## amorphous SiO2 with 1.4 free OH per nm², etch step (*O)3Si(OH) + HCl(g) → (*O)2SiCl(OH) + *OH (HCl breaking the Si-O back bond), at the Si that starts bonded to O at 1.62, O at 1.63, O at 1.65 and O at 1.66 Å, whose 1.66 Å bond breaks, 1.45 nm² cell
HSE06-D3(BJ)//r²SCAN+rVV10 with a ωB97M-V cluster correction results
remark: not checked against measurements; one patch of a glass that a learned potential made; one site of one small amorphous model; the surface is metastable, as it has a lower form
E_ads of the reactant (negative if bound): -0.37 eV
product energy relative to the separated reactants: -1.39 eV